DFT results

ordered Mg0.5Hg0.25Zn0.25S [I-42m, no. 121] / PET-OMat-S+D3(BJ) (machine-learned potential) / bulk modulus 62 GPa